Computed values

According to r2SCAN+rVV10, Ni2TaSbTe2 [P21/m, no. 11] has an energy of formation of -0.3 eV per atom.
At the optB86b-vdW level, MgLi5NaTe4 [Pmmn, no. 59] shows an energy of formation of -1.0 eV per atom.
According to DFT (r2SCAN), CoScC2 [Amm2, no. 38] has an energy of formation of -0.4 eV per atom.
According to DFT (r2SCAN), CdSiF6 [R-3, no. 148] has an energy of formation of -3.1 eV per atom.
According to r2SCAN+rVV10, InMgAgSe3 [Cm, no. 8] has an energy of formation of -0.8 eV per atom.
According to DFT (r2SCAN), TaBa2TlO6 [Fm-3m, no. 225] has an energy of formation of -2.7 eV per atom.
According to DFT (r2SCAN), Au2Zr3C2 [R-3m, no. 166] has an energy of formation of -0.8 eV per atom.
According to DFT (r2SCAN), Nb2BiSbO8 [P21, no. 4] has an energy of formation of -2.3 eV per atom.
At the DFT (r2SCAN) level, Ni2NdGe2 [I4/mmm, no. 139] shows an energy of formation of -0.7 eV per atom.
According to DFT (r2SCAN), Li2GeSe3 [Cmc21, no. 36] has an energy of formation of -0.9 eV per atom.
According to DFT (r2SCAN), Zr2ThN4 [Pnma, no. 62] has an energy of formation of -1.8 eV per atom.
According to DFT (r2SCAN), Sn3CaTe4 [I4132, no. 214] has an energy of formation of -0.7 eV per atom.
According to DFT (r2SCAN), tetragonal Fe2B [I4/mcm] has an energy of formation of -0.2 eV per atom. When it is measured, the formation enthalpy is -71.13 kJ/mol (298 K).
At the DFT (r2SCAN) level, trirutile Ta2MgO6 shows an energy of formation of -3.1 eV per atom.
According to r2SCAN+rVV10, Ca2CdSnTe4 [P4/mmm] has an energy of formation of -1.1 eV per atom.
At the r2SCANh level, NaZn5V5O21S [P1, no. 1] shows an energy of formation of -2.2 eV per atom.
At the DFT (PBEsol) level, Zr2Pt7Au [Amm2] shows an energy of formation of -0.9 eV per atom.
At the r2SCAN+U level, Mo3Rh2O12 [C2/c, no. 15] shows an energy of formation of -1.6 eV per atom.
At the DFT (r2SCAN) level, Y2Ge3S3Br3 [P-31m, no. 162] shows an energy of formation of -1.4 eV per atom.
According to DFT (r2SCAN), Ta2HfC3 [P4/nmm, no. 129] has an energy of formation of -0.8 eV per atom.
At the DFT (r2SCAN) level, SnNbTiHfB5 [P-6m2, no. 187] shows an energy of formation of -0.8 eV per atom.
At the r2SCAN+rVV10 level, AlGa5Fe2 [C2/m, no. 12] shows an energy of formation of -0.1 eV per atom.
At the r2SCAN+U+rVV10 level, V2Al2Ni5Cs2O14 [P-1, no. 2] shows an energy of formation of -2.1 eV per atom.
At the hybrid DFT (HSE06) level, beta-B2O3 [Cmc21] shows an energy of formation of -2.5 eV per atom. Experiment gives B2O3 (hexagonal, P3121) a formation enthalpy of -1273.5 kJ/mol (298 K).
At the DFT (r2SCAN) level, Re2Si3 [I4/mmm] shows an energy of formation of -0.3 eV per atom.
At the DFT (r2SCAN) level, NiCo3Y2 [R-3m, no. 166] shows an energy of formation of -0.2 eV per atom.
At the r2SCAN+rVV10 level, Si5B11C5P11 [Pmm2, no. 25] shows an energy of formation of -0.4 eV per atom.
According to DFT (r2SCAN), Rh2Mn9Te9 [P-3, no. 147] has an energy of formation of -0.5 eV per atom.
At the DFT (PBEsol) level, Ti3MoGa4 [I4/mmm] shows an energy of formation of -0.4 eV per atom.
According to r2SCAN+rVV10, NbAlTe2Br5 [C2/m, no. 12] has an energy of formation of -0.9 eV per atom.
According to r2SCAN+rVV10, BiRbO3 [R-3, no. 148] has an energy of formation of -1.3 eV per atom.
According to DFT (r2SCAN), Zn2AuSc3N [Fd-3m, no. 227] has an energy of formation of -1.0 eV per atom.